DFT results

PBEsol ΔSCF on HSE06 geometries gives a Hf atom (bonded to 7 O at 2.04 to 2.21 Å; 3.4 Å from the defect's centre; 4.1 Å into the monoclinic HfO2 from the interface) at interstitial H (charge +1; 4.8 Å into the monoclinic HfO2 from the interface) in a stack of m-HfO2(001) on a-SiO2 (remark: atoms' shifts narrowly missed their lab check; one small model of the interface; the frozen core made Hf's shifts 21% too large in test molecules) a Hf 4f binding energy shift with respect to the average peak position within the monoclinic HfO2 without the defect of 0.16 eV, an initial-state term of ΔEB(Hf 4f) relative to the mean EB inside defect-free monoclinic HfO2 of 0.14 eV and a final-state contribution to the Hf 4f core-level shift relative to the average line inside defect-free monoclinic HfO2 of 0.02 eV. PBEsol ΔSCF on r2SCAN geometries gives interstitial Ir (Ir_i) in monoclinic hafnium oxide (space group P2_1/c) (charge +3, atom: Hf with 7 O at 2.03 to 2.29 Å and 1 Ir at 2.60 Å, 2.6 Å from the defect) (remark: such values missed their lab check, which had only other elements; the frozen core may make Hf's shifts 10 to 20% too large) a Hf 4f binding energy shift with respect to the pristine bulk of 0.42 eV. PBEsol ΔSCF on HSE06 geometries gives a Hf atom (bonded to 7 O at 2.06 to 2.46 Å; 2.0 Å from the defect's centre; 1.4 Å into the orthorhombic Hf0.5Zr0.5O2 from the interface) at an O vacancy (charge +2; 0.3 Å into the orthorhombic Hf0.5Zr0.5O2 from the interface) in a stack of o-phase Hf0.5Zr0.5O2(100) on an amorphous SiO2 layer (remark: atoms' shifts narrowly missed their lab check; one small model of the interface; the alloy is an ordered stand-in; includes a wider rearrangement of the stack; atoms move off their sites; the defect has rebonded away from its first site; the frozen core made Hf's shifts 21% too large in test molecules) a Hf 4f CLS vs. the same atom with the defect absent of 0.61 eV, an initial-state term of ΔEB(Hf 4f) relative to the same atom in the defect-free model of 0.62 eV and a Hf 4f chemical shift due to final-state effects, relative to the same atom in the defect-free system of -0.01 eV. r2SCAN ΔSCF on HSE06 geometries predicts that a Hf atom (bonded to 7 O at 2.04 to 2.38 Å; 2.9 Å from the defect's centre; 3.2 Å into the amorphous HfO2 from the interface) at an O vacancy (charge +2; 1.7 Å into the amorphous HfO2 from the interface) in a stack of amorphous HfO2 on amorphous Al2O3 (remark: atoms' shifts narrowly missed their lab check; one small model of the interface; includes a wider rearrangement of the stack; the frozen core made Hf's shifts 21% too large in test molecules) has a Hf 4f CLS vs. the same atom with the defect absent of 0.28 eV. PBEsol ΔSCF on r2SCAN geometries predicts that C substituting for O (C_O) in HfZrO4 (HZO) (space group Pc) (polar orthorhombic phase, Hf and Zr in alternate (001) planes, charge -2, on the O site with 2 Hf at 2.12 to 2.24 Å and 2 Zr at 2.15 to 2.26 Å, atom: Hf with 6 O at 2.07 to 2.27 Å and 1 C at 2.09 Å, 2.1 Å from the defect) (remark: such values missed their lab check, which had only other elements; the frozen core may make Hf's shifts 10 to 20% too large) has a Hf 4f binding energy shift with respect to the pristine bulk of -1.15 eV. r2SCAN ΔSCF predicts that a Hf atom (bonded to 7 O at 2.02 to 2.32 Å; 3.1 Å from the defect's centre; 3.1 Å into the amorphous HfO2 from the electrode's outer plane) at Al on N's site (0.7 Å outside the electrode's outer plane) in a stack of amorphous HfO2 between TiN(001) electrodes with 5.2 more O per nm² (remark: atoms' shifts narrowly missed their lab check; one small model of the interface; the stack has a lower, rebuilt form; includes a wider rearrangement of the stack; atoms move off their sites; the frozen core made Hf's shifts 21% too large in test molecules) has a Hf 4f CLS vs. the same atom with the defect absent of -0.08 eV.